DFT results

compound  space group  case  method  remark  result
PtNiGeSi  #11  (0 1 0) slab, t_film = 7.1 Å  GGA-PBE  -  average nearest-neighbor distance ⟨dNN⟩ 2.322 Å; distance between the top and bottom atomic planes of the slab 5.578 Å; minimum distance between any two atoms 2.251 Å
Cd4HgTe5  Imm2  (100) surface, 9.2 Å film  GGA-PBEsol  -  average nearest-neighbor distance ⟨dNN⟩ 2.772 Å; distance between the top and bottom atomic planes of the slab 7.438 Å; minimum distance between any two atoms 2.762 Å
NbWB2  #38  (0 1 0) slab, t_film = 6.4 Å  LDA  -  average nearest-neighbor distance ⟨dNN⟩ 2.030 Å; distance between the top and bottom atomic planes of the slab 4.830 Å; minimum distance between any two atoms 1.743 Å
wurtzite indium nitride  -  (11-20) slab, t_film = 5.3 Å  GGA-PBEsol  -  average nearest-neighbor distance ⟨dNN⟩ 2.089 Å; distance between the top and bottom atomic planes of the slab 3.633 Å; minimum distance between any two atoms 2.063 Å
SiNb2N3  #164  (10-10) slab, t_film = 5.0 Å  GGA-PBE  -  average nearest-neighbor distance ⟨dNN⟩ 1.926 Å; distance between the top and bottom atomic planes of the slab 3.482 Å; minimum distance between any two atoms 1.815 Å
SnBeS2  Cm  sheet, 4 layers  PBE+D3(BJ)  -  average nearest-neighbor distance ⟨dNN⟩ 2.205 Å; height difference Δz between the highest and lowest atoms 16.02 Å; average interlayer spacing 4.403 Å
HfNbO4  #14  (0 0 1) slab, t_film = 8.0 Å  GGA-PBE  -  average nearest-neighbor distance ⟨dNN⟩ 1.972 Å; distance between the top and bottom atomic planes of the slab 6.846 Å; minimum distance between any two atoms 1.861 Å
PbSnTe2  #12  (0 1 0) slab, t_film = 9.2 Å  GGA-PBE  -  average nearest-neighbor distance ⟨dNN⟩ 3.027 Å; distance between the top and bottom atomic planes of the slab 7.142 Å; minimum distance between any two atoms 2.990 Å
RuPdGe2  #4  (1 0 0) slab, t_film = 4.9 Å  GGA-PBE  -  average nearest-neighbor distance ⟨dNN⟩ 2.500 Å; distance between the top and bottom atomic planes of the slab 3.018 Å; minimum distance between any two atoms 2.500 Å
WGeSi  P4/nmm  (100) surface, 6.5 Å film  GGA-PBEsol  -  average nearest-neighbor distance ⟨dNN⟩ 2.565 Å; distance between the top and bottom atomic planes of the slab 5.191 Å; minimum distance between any two atoms 2.489 Å
FeB-type YNi  -  (0 1 0) slab, t_film = 8.1 Å  GGA-PBEsol  -  average nearest-neighbor distance ⟨dNN⟩ 2.545 Å; distance between the top and bottom atomic planes of the slab 6.008 Å; minimum distance between any two atoms 2.349 Å
Al2BP3  #119  (1 0 0) slab, t_film = 5.4 Å  GGA-PBEsol  -  average nearest-neighbor distance ⟨dNN⟩ 2.170 Å; distance between the top and bottom atomic planes of the slab 4.274 Å; minimum distance between any two atoms 1.940 Å
PdPtSbBi  #156  (11-20) slab, t_film = 6.3 Å  GGA-PBEsol  -  average nearest-neighbor distance ⟨dNN⟩ 2.676 Å; distance between the top and bottom atomic planes of the slab 4.413 Å; minimum distance between any two atoms 2.604 Å
Pb5SSe2Te2  #160  (11-20) slab, t_film = 8.8 Å  GGA-PBEsol  -  average nearest-neighbor distance ⟨dNN⟩ 2.859 Å; distance between the top and bottom atomic planes of the slab 6.999 Å; minimum distance between any two atoms 2.736 Å
BaCr2As2  #139  (1 0 1) slab, t_film = 11.4 Å  GGA-PBEsol  not the ground state  average nearest-neighbor distance ⟨dNN⟩ 2.565 Å; distance between the top and bottom atomic planes of the slab 10.16 Å; minimum distance between any two atoms 2.372 Å
NiCu2Al4  #160  (11-20) slab, t_film = 5.5 Å  GGA-PBE  -  average nearest-neighbor distance ⟨dNN⟩ 2.522 Å; distance between the top and bottom atomic planes of the slab 4.355 Å; minimum distance between any two atoms 2.328 Å
MgSiO3 (magnesium metasilicate)  #12  (0 0 1) slab, t_film = 16.7 Å  GGA-PBE  -  average nearest-neighbor distance ⟨dNN⟩ 1.707 Å; distance between the top and bottom atomic planes of the slab 15.52 Å; minimum distance between any two atoms 1.596 Å
Be3ZnSTeSe2  #8  (0 1 0) slab, t_film = 7.6 Å  GGA-PBE  -  average nearest-neighbor distance ⟨dNN⟩ 2.168 Å; distance between the top and bottom atomic planes of the slab 6.922 Å; minimum distance between any two atoms 1.981 Å
cinnabar-type mercury telluride  -  (10-10) slab, t_film = 10.4 Å  GGA-PBEsol  -  average nearest-neighbor distance ⟨dNN⟩ 2.740 Å; distance between the top and bottom atomic planes of the slab 8.395 Å; minimum distance between any two atoms 2.713 Å
TiW  #65  (1 0 0) slab, t_film = 6.3 Å  GGA-PBEsol  -  average nearest-neighbor distance ⟨dNN⟩ 2.621 Å; distance between the top and bottom atomic planes of the slab 4.680 Å; minimum distance between any two atoms 2.598 Å
GaInN2  #166  (11-20) slab, t_film = 4.8 Å  GGA-PBE  -  average nearest-neighbor distance ⟨dNN⟩ 2.157 Å; distance between the top and bottom atomic planes of the slab 3.432 Å; minimum distance between any two atoms 2.101 Å
Li2Mg4CoAu  #166  (11-20) slab, t_film = 6.8 Å  GGA-PBEsol  -  average nearest-neighbor distance ⟨dNN⟩ 2.664 Å; distance between the top and bottom atomic planes of the slab 4.972 Å; minimum distance between any two atoms 2.521 Å
MoGeSi  I4mm  (110) surface, 4.6 Å film  GGA-PBEsol  -  average nearest-neighbor distance ⟨dNN⟩ 2.514 Å; distance between the top and bottom atomic planes of the slab 2.566 Å; minimum distance between any two atoms 2.463 Å
Pb5S4Te  #12  (0 1 0) slab, t_film = 6.5 Å  GGA-PBE  -  average nearest-neighbor distance ⟨dNN⟩ 2.765 Å; distance between the top and bottom atomic planes of the slab 4.898 Å; minimum distance between any two atoms 2.541 Å